Computed values

Sr(SH)2 (space group P-3m1); r2SCAN+rVV10; electron effective mass: 0.62 m_e
U$_3$PbTl$_4$O$_{12}$ (space group Im$\bar{3}$m); DFT-r2SCAN; electrons per atom (filled shells, Tl 6s): 1.8; band centre from the valence band top (filled shells, Tl 6s): -3.09 eV; electrons per atom (filled shells, Tl 6p): 0.5; band centre from the valence band top (filled shells, Tl 6p): -3.01 eV; electrons per atom (filled shells, Pb 6s): 1.8; band centre from the valence band top (filled shells, Pb 6s): -5.23 eV